| compound | space group | method | result |
|---|---|---|---|
| Dy2SmRb3S6 | C2/m | r²SCAN+rVV10 | distance to the next valence band 0.00 eV |
| Ba6As2PS | P21/c | r²SCAN+rVV10 | mean Bader charge (Ba) 1.22 e; mean Bader charge (As) -1.94 e; mean Bader charge (P) -1.91 e; mean Bader charge (S) -1.52 e |